Calculated properties

| compound | space group | case | theory | remark | surface energy σ [J/m^2] |
|---|---|---|---|---|---|
| ZnCd2BeAs8 | C222 | (131) facet | r²SCAN+rVV10 | may be polar | 0.68 |
| BiIn2PtBa2As2 | P3m1 | (01-13) facet | r²SCAN+rVV10 | - | 0.69 |
| MnGa2S4 | I-4 | (100) surface | DFT (r2SCAN) | - | 0.64 |
| Hf4Rb3CsGe3O16 | P1 | (100) facet | DFT (r2SCAN) | may be polar | 0.60 |
| SnO | P31c | (10-10) facet | r²SCAN+rVV10 | - | 0.42 |
| V2IrO6 | P42/mnm | (210) facet | DFT (r2SCAN) | - | 1.12 |
| MoSc2C2Se | P-3m1 | (01-13) facet | DFT (r2SCAN) | - | 0.97 |
| MoV2 | I4/mmm | (213) facet | DFT (r2SCAN) | - | 3.02 |
| Al5BiSb4 | R3m | (11-20) surface | r²SCAN+rVV10 | - | 0.72 |
| K2NaAlH6 | Fm-3m | (110) surface | r²SCAN+rVV10 | - | 0.60 |
| Cs3AsTe4 | Pnma | (001) facet | DFT (r2SCAN) | - | 0.16 |
| Al3Y3La3LiSe14 | P1 | (1-11) facet | r²SCAN+rVV10 | - | 0.79 |
| Al2Ga2Li5 | P-3m1 | (01-13) facet | DFT-PBEsol | - | 0.91 |
| TlKTe | Pnma | (011) facet | r²SCAN+rVV10 | - | 0.31 |
| TlAsO3 | P21/c | (101) surface | DFT (r2SCAN) | - | 0.18 |
| TaAlBa2O6 | Fm-3m | (110) facet | DFT (r2SCAN) | - | 1.20 |